A surface O atom (bonded to 2 H and Ge; donating an H bond to Br, donating an H bond to O; level with the adsorbate-free surface's top heavy atom) beside reacted HBr (split into Br (with no bond to the surface) and H (on O)) on Ge(100)-(2×1) with every dimer capped by one OH and one H, the OH groups aligned on one side of the row (adsorption density 0.78 nm⁻²) was studied in r2SCAN ΔSCF on r2SCAN+rVV10 geometries (remark: its lab check passed, but had no case like this; other products may be lower), where its O 1s core ionization energy (relative to the vacuum level of the surface with no adsorbate, calibrated using one experimental peak) equals 538.07 eV. An O atom (neighbours In at 2.09 Å (which has 4 O), In at 2.12 Å (5 O), Zn at 2.17 Å (4 O), In at 2.18 Å (5 O); 2.32 Å from the defect) at an O vacancy (charge +2; the missing O was bonded to 2 In, 1 Ga and 1 Zn; nearest metals Ga at 2.1 Å, Zn at 2.4 Å, In at 2.4 Å, In at 2.7 Å and Ga at 3.0 Å) in amorphous In-Ga-Zn-O (In:Ga:Zn = 2:1:2) (1 eV smearing, energy calibration from the experimental ZnO peak position) was studied in r2SCAN with a full core hole (remark: not checked against measurements; a learned potential made the glass; includes a lasting rearrangement of the glass), where its absolute height of the 1st of 3 peaks in the oxygen K-edge absorption spectrum equals 1.09 Mb, its cross section at the 2nd of 3 maxima in the O K-edge NEXAFS equals 0.66 Mb and its oxygen K-edge X-ray absorption cross section at peak 3 of 3 equals 0.47 Mb.